monazite-type CaSO4
functional: HSE06
calculated largest energy gap near the Fermi level: 8.130 eV
calculated E_gap (HOMO-LUMO): 8.130 eV

wolframite-type VInO4, Zr incorporated on the vanadium sublattice (Zr_V), 1 of 4 replaced
functional: PBEsol
remark: doubtful
calculated largest energy gap near the Fermi level: 1.850 eV